DFT results

formula; symmetry; case; method; remark; result
cubic GaSb; F-43m; in uniaxial strain normal to (110), lateral lattice held; r2SCAN; -; "strain energy (at 18% tensile strain) 208.3 meV/atom; strain energy (at 21% tensile strain) 265.5 meV/atom; strain energy (at 24% tensile strain) 324.3 meV/atom; strain energy (at 27% tensile strain) 383.6 meV/atom; strain energy (at 30% tensile strain) 441.9 meV/atom"
Mo; Im-3m; ordered alloy with Au substituting for 1 of 16 Mo atoms, neutral Mo15Au cell of symmetry Pm-3m, in tension along [100], other stresses relaxed; r2SCAN; -; "strain energy (at 1% tensile strain) 1.5 meV/atom; strain energy (at 2.5% tensile strain) 9.0 meV/atom; strain energy (at 5% tensile strain) 33.8 meV/atom; strain energy (at 7.5% tensile strain) 71.2 meV/atom; strain energy (at 10% tensile strain) 117.5 meV/atom; strain energy (at 11.2% tensile strain) 142.5 meV/atom"
hexagonal InP; P63mc; wurtzite structure, in shear on (10-10) along [-12-10], other stresses relaxed; r2SCAN; -; "strain energy (at 21% shear strain) 105.4 meV/atom; strain energy (at 24.5% shear strain) 136.8 meV/atom; strain energy (at 28% shear strain) 169.5 meV/atom; strain energy (at 31.5% shear strain) 202.2 meV/atom; strain energy (at 35% shear strain) 233.2 meV/atom"
tetragonal SiO2; P41212; α-cristobalite structure, in tension along [001], other stresses relaxed; r2SCAN; "past the peak, where the crystal may have given way; past the first instability in r2SCAN"; strain energy (at 52.5% tensile strain) 1095.1 meV/atom
orthorhombic NiGe; Pnma; MnP-type structure, axes b < a < c, in shear on (101) along [010], other stresses relaxed; r2SCAN; the structure may change to another form before the highest stress; "strain energy (at 11.4% shear strain) 42.8 meV/atom; strain energy (at 12.2% shear strain) 47.4 meV/atom; strain energy (at 14% shear strain) 57.1 meV/atom; strain energy (at 17.5% shear strain) 78.7 meV/atom; strain energy (at 19.9% shear strain) 95.1 meV/atom; strain energy (at 20.6% shear strain) 99.7 meV/atom"
Ru; P63/mmc; ordered alloy with Cr substituting for 1 of 16 Ru atoms, neutral Ru15Cr cell of symmetry P-6m2, in tension along [0001], other stresses relaxed; r2SCAN; -; strain energy (at 15% tensile strain) 328.3 meV/atom
cubic NaCl; Fm-3m; in shear on (110) along [1-10], other stresses relaxed; r2SCAN; past the first instability in r2SCAN; "strain energy (at 20.1% shear strain) 53.1 meV/atom; strain energy (at 21% shear strain) 56.7 meV/atom; strain energy (at 22.4% shear strain) 62.7 meV/atom; strain energy (at 24.5% shear strain) 71.1 meV/atom; strain energy (at 28% shear strain) 85.4 meV/atom"
tetragonal TaAl3; I4/mmm; D022 structure, in compression along [100], other stresses relaxed; r2SCAN; -; "strain energy (at 11% compressive strain) 135.4 meV/atom; strain energy (at 11.6% compressive strain) 148.3 meV/atom; strain energy (at 12% compressive strain) 158.1 meV/atom; strain energy (at 12.5% compressive strain) 169.4 meV/atom; strain energy (at 13% compressive strain) 180.5 meV/atom; strain energy (at 14% compressive strain) 201.0 meV/atom"
cubic HfC; Fm-3m; in shear on (111) along [11-2], other stresses relaxed; r2SCAN; past the first instability in r2SCAN; "strain energy (at 21% shear strain) 343.1 meV/atom; strain energy (at 24.5% shear strain) 457.9 meV/atom; strain energy (at 28% shear strain) 584.0 meV/atom; strain energy (at 31.5% shear strain) 719.9 meV/atom; strain energy (at 35% shear strain) 863.0 meV/atom; strain energy (at 38.5% shear strain) 1011.1 meV/atom"
ZnS; F-43m; in shear on (111) along [11-2], other stresses relaxed; r2SCAN; -; "strain energy (at 21% shear strain) 57.6 meV/atom; strain energy (at 24.5% shear strain) 75.4 meV/atom; strain energy (at 28% shear strain) 94.7 meV/atom; strain energy (at 31.5% shear strain) 115.2 meV/atom; strain energy (at 35% shear strain) 137.0 meV/atom; strain energy (at 38.5% shear strain) 159.9 meV/atom"
orthorhombic PdSi; Pnma; MnP-type structure, axes b < a < c, in shear on (010) along [100], other stresses relaxed; r2SCAN; -; "strain energy (at 21% shear strain) 118.6 meV/atom; strain energy (at 24.5% shear strain) 146.1 meV/atom; strain energy (at 28% shear strain) 173.3 meV/atom"